DFT results

Within PBEsol molecular dynamics, one impact of a neutral 35 eV Ar atom on clean TiN(100) (perpendicular incidence, impact site 0.1 Å from the centre of the largest hollow among the top atoms, path missing one top N by 1.40 Å and another top N by 1.58 Å, slab temperature 0 K) (remark: not checked against measurements; one trajectory, not a mean) is found to have a substrate broken-bond count (final state) of 0.00.

One impact of a neutral 15 eV Ar atom on monolayer of WS2 (incident along the normal, on a line that passes 0.49 Å from S at the top and 1.42 Å from W 1.6 Å below the top, slab at 0 K) was studied in r2SCAN molecular dynamics (remark: not checked against measurements; one trajectory, not a mean), where its substrate broken-bond count (final state) equals 0.00.

One impact of a neutral 25 eV H atom on rearranged form of amorphous Si3N4 with F and NH (incident along the normal, aimed at a point 0.1 Å from the highest Si atom, on a line that passes 0.69 Å from F 0.6 Å above the top and 0.10 Å from Si 0.8 Å below the top, slab at 0 K) was studied in r2SCAN molecular dynamics (remark: not checked against measurements; one trajectory, not a mean; a learned potential made the glass), where its substrate broken-bond count (final state) equals 0.00.